r2SCAN+rVV10 gives Ta3VCo2 [Fmm2] a heat of formation of -0.12 eV/atom. r2SCAN+SOC gives ordered Mg0.75Zn0.25Se0.5Te0.5 [Pmm2] a heat of formation of -1.09 eV/atom. HSE06 gives Ag3TiF7 [Cm] (remark: doubtful: it includes the strain energy of another functional's geometry) a heat of formation of -2.22 eV/atom. PBEsol predicts that CoIr3Ge2 [P3m1] has a heat of formation of -0.08 eV/atom. HSE06 predicts that WPt6Zn [P4/mmm] (remark: doubtful: it includes the strain energy of another functional's geometry) has a heat of formation of -0.43 eV/atom. MACE-MPA-0 (machine-learned potential) gives Y6NbSe12 [R-3] a heat of formation of -1.53 eV/atom. MS-PBEl gives Ta2VRu3 [P6_3/mmc] (remark: doubtful: it includes the strain energy of another functional's geometry) a heat of formation of -0.26 eV/atom. HSE06 gives GaSe (gallium(II) selenide) [Fm-3m] (remark: doubtful: it includes the strain energy of another functional's geometry) a heat of formation of -0.39 eV/atom. In experiments on GaSe (phase not stated), the formation enthalpy is -146.4 kJ/mol (298 K). BEEF-vdW predicts that Hf4CrN5 [R-3m] has a heat of formation of -1.42 eV/atom. PET-OMat-S (machine-learned potential) gives NaLaCu2I6 [R-3] a heat of formation of -1.00 eV/atom. PET-OMAD-S (machine-learned potential) gives ZnInGeN3 [Cc] a heat of formation of -0.21 eV/atom. r2SCAN gives SrNb2Se6 [P-31m] a heat of formation of -1.08 eV/atom. PET-OMat-S (machine-learned potential) gives Pd2CuGe [Pmmn] a heat of formation of -0.32 eV/atom. PBEsol predicts that W2AlInSe8 [Cm] has a heat of formation of -0.37 eV/atom. PET-OMAD-S (machine-learned potential) gives Ti3Cu4SiGe [P-6] a heat of formation of -0.43 eV/atom. LDA gives Sc2Ir2Zn [Immm] (remark: doubtful: it includes the strain energy of another functional's geometry) a heat of formation of -0.76 eV/atom. TM gives Na2MnTeO6 [R3] (spins ferromagnetic) (remark: doubtful: it includes the strain energy of another functional's geometry) a heat of formation of -1.70 eV/atom. HSE06 gives Zr2GeAs3 [P-4m2] a heat of formation of -0.93 eV/atom. GAM predicts that FeAu [Pm-3m] (remark: not the ground state) has a heat of formation of 0.26 eV/atom. MACE-MPA-0 (machine-learned potential) predicts that RuCo6 [C2/m] has a heat of formation of 0.10 eV/atom. r2SCAN+rVV10 gives ordered CrS1.5Se0.5 [P3m1] a heat of formation of -0.63 eV/atom. r2SCAN gives VRuFePt [Pmmm] (remark: doubtful) a heat of formation of -0.34 eV/atom. PET-OMat-S (machine-learned potential) predicts that LiYNiSn [F-43m] has a heat of formation of -0.60 eV/atom. MS2 predicts that ordered Ta2V3Sn0.5Si0.5 [P-3m1] (remark: doubtful: it includes the strain energy of another functional's geometry) has a heat of formation of -0.19 eV/atom. PBEsol gives ErZrBi [P4/nmm] a heat of formation of -0.64 eV/atom. PBEsol predicts that Ba2SrTi3O9 [Cm] has a heat of formation of -3.27 eV/atom. LDA gives Pd4NiCoSn2 [Pmmm] (remark: doubtful: it includes the strain energy of another functional's geometry) a heat of formation of -0.27 eV/atom. SOGGA gives Ta4P5 [I4/m] (remark: doubtful: it includes the strain energy of another functional's geometry) a heat of formation of -0.57 eV/atom. vdW-DF predicts that ordered MoS0.5Te1.5 [Pm] (remark: doubtful: it includes the strain energy of another functional's geometry) has a heat of formation of -0.30 eV/atom. SevenNet-l3i5 (machine-learned potential) predicts that Ti4Mo3 [C2/m] has a heat of formation of -0.19 eV/atom. r2SCAN+rVV10 gives Rh7Ag [Fm-3m] a heat of formation of 0.15 eV/atom. r2SCAN predicts that Cu2CoAl3 [P4/mmm] (remark: doubtful: it includes the strain energy of another functional's geometry) has a heat of formation of -0.35 eV/atom.